First-principles data

MACE-MPA-0 (machine-learned potential) run on Ti2Ni3Si4 (P-3m1, no. 164) finished: heat of formation = -0.38 eV atom⁻¹
HSE06 run on Ga4SbBi3 (R3m, no. 160) (remark: doubtful: it includes the strain energy of another functional's geometry) finished: heat of formation = -0.09 eV atom⁻¹
rev-vdW-DF2 run on Pb2SeBr2 (R-3m, no. 166) finished: heat of formation = -0.90 eV atom⁻¹
MACE-MPA-0 (machine-learned potential) run on Ca4Ir2Co2AlGa (C2, no. 5) finished: heat of formation = -0.39 eV atom⁻¹
r2SCAN+rVV10 run on VSi2C3 (Cm, no. 8) (remark: doubtful: it includes the strain energy of another functional's geometry) finished: heat of formation = -0.08 eV atom⁻¹
r²SCAN run on MgCuAlTe3 (Cm) finished: heat of formation = -0.61 eV atom⁻¹
WC run on Cd4MgS4Te (Imm2, no. 44) finished: heat of formation = -0.73 eV atom⁻¹
WC run on HgZn2Cd2STe4 (P1, no. 1), ordering with P1 symmetry, 56% of pairs unlike (remark: doubtful: it includes the strain energy of another functional's geometry) finished: heat of formation = -0.33 eV atom⁻¹